{"formula": "Pt5CdAs", "sg": "P4/mmm, #123", "xc": "r2SCAN", "G [GPa]": 63.9, "elastic modulus [GPa]": 174, "Poisson ratio (ν)": 0.36, "crystallographic density Dx [g cm⁻³]": 16.9, "modulus of hydrostatic compression [GPa]": 204, "elastic anisotropy index Aᵁ": 0.53}